Formula  Functional  Remark  Standard deviation over sites beside voids of the lowest single-hop barrier (charge 0, O2 moves to another place) [eV]
O2 molecule at an interstitial site in amorphous InGaZnO with an In:Ga:Zn ratio of 4:1:1  HSE06 hybrid DFT  a learned potential made the glass; not checked against measurements; it may sooner change its charge at most sites; a lower hop is often missed; one hop doesn't show how mobile it is; the sites that gave a value needn't be typical  0.88